Simulation summary

When a Cr atom occupying a Te lattice site in YAlTeO6 (space group P-31c) is calculated with r²SCAN with HSE06 band edges (remark: further charges may be stable), the (0/+) CTL above the VBM is 1.29 eV, the donor ionization energy (0/+) is 4.35 eV, the acceptor ionization energy (-/0) is 2.42 eV, the (-/0) CTL below the CBM is 3.21 eV, the (2-/-) CTL above the VBM is 3.21 eV and the (2-/-) CTL below the CBM is 2.42 eV. We ran HSE06 on an As monovacancy in AsS2 (space group P21) (site 2a at 0.27 0.28 0.94) (remark: From another starting structure this defect rearranged the whole cell, so a lower form exists, its energies are upper limits, and its levels may be wrong) and found that its (-/+) CTL above the VBM is 1.12 eV and its (-/+) CTL below the CBM is 0.94 eV. When a N atom occupying a S lattice site in CuScS2 (space group P3m1) (site 1a at 0 0 0.62) is calculated with HSE06, the acceptor ionization energy (-/0) is 0.03 eV and the (-/0) CTL below the CBM is 1.86 eV. We ran r²SCAN+rVV10 with HSE06 band edges on Sn on S's site in SnS2 (space group R-3m) (site 6c at 0 0 0.36) (remark: further charges may be stable) and found that its (0/4+) CTL above the VBM is 1.89 eV, its (0/4+) CTL below the CBM is 0.37 eV, its (2-/0) CTL above the VBM is 2.17 eV and its (2-/0) CTL below the CBM is 0.09 eV. When a H monovacancy in KB21H18 (space group C2) (site 4c at 0.24 0.78 0.23) is calculated with DD-RSH-CAM, the (0/+) CTL above the VBM is 3.85 eV, the donor ionization energy (0/+) is 3.15 eV, the acceptor ionization energy (-/0) is 4.82 eV and the (-/0) CTL below the CBM is 2.18 eV. We ran r²SCAN with HSE06 band edges on a P atom occupying a Si lattice site in Cu2SiSeS2 (space group Imm2) and found that its (0/+) CTL above the VBM is 0.50 eV, its donor ionization energy (0/+) is 0.77 eV, its acceptor ionization energy (-/0) is 0.88 eV and its (-/0) CTL below the CBM is 0.39 eV. We ran HSE06 on a Zr atom occupying an In lattice site in InBr3 (indium(III) bromide) (space group R-3) and found that its (0/+) CTL above the VBM is 3.02 eV, its donor ionization energy (0/+) is 0.78 eV, its acceptor ionization energy (-/0) is 3.49 eV and its (-/0) CTL below the CBM is 0.31 eV. When Fe at an interstitial site in tetragonal lead titanate is calculated with r²SCAN with HSE06 band edges (remark: further charges may be stable), the (3+/4+) CTL above the VBM is 0.28 eV, the (3+/4+) CTL below the CBM is 2.78 eV, the (2+/3+) CTL above the VBM is 1.38 eV, the (2+/3+) CTL below the CBM is 1.68 eV, the (+/2+) CTL above the VBM is 2.20 eV and the (+/2+) CTL below the CBM is 0.86 eV. We ran HSE06 on a Zn-on-Ag antisite in wurtzite-kesterite Ag2ZnSiS4 (site 2a at 0.23 0.32 0.75) and found that its (0/+) CTL above the VBM is 2.91 eV and its donor ionization energy (0/+) is 0.04 eV. When a Li atom occupying a Sr lattice site in orthorhombic inverse perovskite Sr3SiO (site 8d at 0.22 0.03 0.72) is calculated with HSE06, the acceptor ionization energy (-/0) is 0.00 eV and the (-/0) CTL below the CBM is 0.70 eV. When interstitial H in MgSnP2 (space group I-42d) is calculated with HSE06, the (-/+) CTL above the VBM is 1.56 eV and the (-/+) CTL below the CBM is 0.54 eV. We ran HSE06 on a P atom occupying an O lattice site in ZnInGaO4 (indium gallium zinc oxide) (space group R3m) (site 3a at 0 0 0.1) (remark: further charges may be stable) and found that its (+/3+) CTL above the VBM is 1.96 eV, its (+/3+) CTL below the CBM is 1.07 eV, its (-/+) CTL above the VBM is 2.99 eV and its (-/+) CTL below the CBM is 0.04 eV. When interstitial H in Ba2LaTaO6 (space group P21/c) is calculated with HSE06, the (-/+) CTL above the VBM is 3.89 eV and the (-/+) CTL below the CBM is 1.20 eV. We ran r²SCAN with HSE06 band edges on a Si atom occupying a Ga lattice site in ordered Ga0.25Al0.75N (space group Pmn21) and found that its (0/+) CTL above the VBM is 4.91 eV and its donor ionization energy (0/+) is 0.06 eV. When an O monovacancy in AgSnO(PO4) (space group C2/c) (site 8f at 0.18 0.42 0.9) is calculated with HSE06 (remark: further charges may be stable), the (0/2+) CTL above the VBM is 1.99 eV, the (0/2+) CTL below the CBM is 1.20 eV, the (2-/0) CTL above the VBM is 3.14 eV and the (2-/0) CTL below the CBM is 0.05 eV. When a F atom occupying a S lattice site in orthorhombic copper zinc germanium sulfide (site 2a at 0 0.34 0.87) is calculated with HSE06, the (-/+) CTL above the VBM is 0.91 eV and the (-/+) CTL below the CBM is 0.86 eV. When a pair made of a Sc atom occupying a Hf lattice site and a N atom occupying an O lattice site in baddeleyite-type hafnium oxide is calculated with HSE06, the (+/2+) CTL above the VBM is 1.63 eV, the (+/2+) CTL below the CBM is 4.06 eV, the (2-/+) CTL above the VBM is 2.13 eV and the (2-/+) CTL below the CBM is 3.56 eV. When a Tl atom occupying a Pb lattice site in Pb3ZrTi2O9 (space group Cm) (site 2a at 0.33 0 0.33) is calculated with DD-RSH-CAM, the (-/+) CTL above the VBM is 0.92 eV and the (-/+) CTL below the CBM is 3.08 eV. We ran DD-RSH-CAM on an O monovacancy in Dy(IO3)3 (dysprosium iodate) (space group P21/c) (site 4e at 0.22 0.21 0.82) (remark: further charges may be stable; 4f levels left out) and found that its (+/2+) CTL above the VBM is 2.56 eV, its (+/2+) CTL below the CBM is 3.76 eV, its (0/+) CTL above the VBM is 2.99 eV and its donor ionization energy (0/+) is 3.33 eV. When a Bi monovacancy in orthorhombic bismuth selenide (site 4c at 0.01 0.25 0.17) is calculated with r²SCAN+rVV10 with HSE06 band edges, the (+/3+) CTL above the VBM is 0.41 eV, the (+/3+) CTL below the CBM is 1.12 eV, the (3-/+) CTL above the VBM is 0.75 eV and the (3-/+) CTL below the CBM is 0.78 eV. When In vacancy in Ba2InGaO5 (space group Imma) is calculated with HSE06, the acceptor ionization energy (-/0) is 0.85 eV, the (-/0) CTL below the CBM is 2.06 eV, the (3-/-) CTL above the VBM is 0.92 eV and the (3-/-) CTL below the CBM is 1.99 eV. We ran r²SCAN with HSE06 band edges on a Br atom occupying a Te lattice site in Nb3Sb2Te5 (space group I-43m) (site 12d at 0.25 0.5 0) and found that its (0/+) CTL above the VBM is 1.18 eV and its donor ionization energy (0/+) is 0.07 eV. We ran r²SCAN with HSE06 band edges on interstitial H in Cu2HfTe2S (space group C2/m) and found that its (0/+) CTL above the VBM is 0.18 eV and its donor ionization energy (0/+) is 0.23 eV. When a Ba atom occupying a Sn lattice site in rutile tin dioxide is calculated with HSE06, the (+/2+) CTL above the VBM is 0.74 eV, the (+/2+) CTL below the CBM is 2.10 eV, the (0/+) CTL above the VBM is 0.76 eV, the donor ionization energy (0/+) is 2.08 eV, the acceptor ionization energy (-/0) is 0.79 eV and the (-/0) CTL below the CBM is 2.05 eV.